| formula | symmetry | system | method | remark | result |
|---|---|---|---|---|---|
| La₃Au₂As₄ | - | (010) thin film, around 8 Å in thickness, indices relative to the ordered structure's axes | DFT-HSE06 | doubtful: this k-mesh is coarse for a metal | work function Φ 3.99 eV |
| GaAlAs2 | P3m1 | neutral As vacancy (site 5 of 6), 48-atom cell | r2SCAN+D3(BJ)-ATM | doubtful: the moment doesn't fit the electron count, so bands are partly filled on this k-mesh | total spin magnetic moment of the cell 0.778 μ_B; largest atomic spin magnetic moment 0.066 μ_B |
| Ga₄AlN₂As₃ | R3m | - | DFT (LDA) | - | density of states N(E) averaged over approximately EF ± 0.2 eV 0.076 states/eV per atom |
| Ir₂Ag₃PtNi₂Al₈ | Amm2 | - | PET-OMat-S (machine-learned potential) | - | Hill-averaged shear modulus GH 44.80 GPa; isotropic Young's modulus in the Voigt–Reuss–Hill (VRH) scheme 122.1 GPa; maximum zone-centre phonon frequency ω_max of the modelled cell 354.3 1/cm; mixing enthalpy with respect to I4mm IrPt₂NiAl₄ and I4mm IrAg₂NiAl₄ -9.572 meV/atom; Hill-averaged Poisson ratio 0.363; vL (polycrystal) 4.828 km s⁻¹ |
| Ba₃WO₆ | P2₁/c | - | PET-OMat-S (machine-learned potential) | - | B0 93 GPa |
| wolframite-type MgMoO4 | P2/c | Ta substituting for Mo, 1 in 4 | SOGGA | - | total spin magnetic moment of the cell 0.999 μ_B; largest atomic spin magnetic moment 0.140 μ_B |
| Ca4PdIn | C2/c | - | MACE-MPA-0 (machine-learned potential) | - | V/N 31.3 Å³ per atom |
| AuSnSb₂ (100) | Cmmm | d_slab = 8.8 Å | DFT (LDA) | doubtful | density of states N(E) averaged over approximately EF ± 0.2 eV 0.801 states/eV per atom |